crystal & symmetry & system & method & remark & classical hole trapping barrier from configuration-coordinate potential energy curves, defect charge -2 before capture [eV] & hole capture barrier from Marcus theory (initial charge state -2) [eV] \\
\hline
monoclinic HfO2 & P21/c & Ag on Hf's site, net spin 0 μB at charge -1 and 1 μB at charge -2 & DD-r²SCAN & the host also self-traps holes; such barriers missed their lab check, and real ones can be far lower & 0.43 & 0.27 \\